{"formula": "SrMoO3/t-PbTiO3 (P4mm)/SrMoO3 (001) junction with SrO-terminated electrodes at zero bias (short circuit)", "case": "17 cation planes thick, ending in TiO2, cubic perovskite SrMoO3 strained to fit the film, abrupt single-domain model, at the interface that the polarization points away from", "xc": "r2SCAN+rVV10", "remark": "not checked against measurements", "number of contacts per unit area between film Ti and electrode Sr atoms [per nm²]": 26.6, "shortest contact distance between film Ti and electrode Sr atoms [Å]": 3.36, "average contact length d_avg from titanium in the film to strontium in the electrode [Å]": 3.36, "number of contacts per unit area between film Pb and electrode Sr atoms [per nm²]": 6.6, "shortest contact distance between film Pb and electrode Sr atoms [Å]": 4.05, "average contact length d_avg from lead in the film to strontium in the electrode [Å]": 4.05}
{"formula": "a shorted capacitor of tetragonal (P4mm) PbTiO3 (001) between SrO-ended SrRuO3(001) electrodes", "case": "17 cation planes thick, ending in TiO2, cubic perovskite SrRuO3 strained to fit the film, abrupt single-domain model, with Sn in place of all the outermost cations at its top interface, polarized away from the top interface, at the interface that the polarization points toward", "xc": "r2SCAN+rVV10", "remark": "not checked against measurements", "number of contacts per unit area between film Ti and electrode Sr atoms [per nm²]": 26.6, "shortest contact distance between film Ti and electrode Sr atoms [Å]": 3.43, "average contact length d_avg from titanium in the film to strontium in the electrode [Å]": 3.43, "number of contacts per unit area between film Pb and electrode Sr atoms [per nm²]": 6.6, "shortest contact distance between film Pb and electrode Sr atoms [Å]": 4.00, "average contact length d_avg from lead in the film to strontium in the electrode [Å]": 4.00}
{"formula": "SrRuO3/t-BaTiO3 (P4mm)/SrRuO3 (001) junction with SrO-terminated electrodes at zero bias (short circuit)", "case": "13 cation planes thick, ending in TiO2, cubic perovskite SrRuO3 strained to fit the film, abrupt single-domain model, at the interface that the polarization points toward", "xc": "r2SCAN+rVV10", "remark": "not checked against measurements", "number of contacts per unit area between film Ti and electrode Sr atoms [per nm²]": 25.4, "shortest contact distance between film Ti and electrode Sr atoms [Å]": 3.39, "average contact length d_avg from titanium in the film to strontium in the electrode [Å]": 3.39, "number of contacts per unit area between film Ba and electrode Sr atoms [per nm²]": 6.4, "shortest contact distance between film Ba and electrode Sr atoms [Å]": 3.94, "average contact length d_avg from barium in the film to strontium in the electrode [Å]": 3.94}
{"formula": "SrIrO3/t-PbZr0.5Ti0.5O3 (P4mm)/SrIrO3 (001) junction with SrO-terminated electrodes at zero bias (short circuit)", "case": "17 cation planes thick, ending in (Zr,Ti)O2, ordered alloy, cubic perovskite SrIrO3 strained to fit the film, abrupt single-domain model, at the interface that the polarization points away from", "xc": "r2SCAN+rVV10", "remark": "not checked against measurements", "number of contacts per unit area between film Ti and electrode Sr atoms [per nm²]": 12.6, "shortest contact distance between film Ti and electrode Sr atoms [Å]": 3.46, "average contact length d_avg from titanium in the film to strontium in the electrode [Å]": 3.46}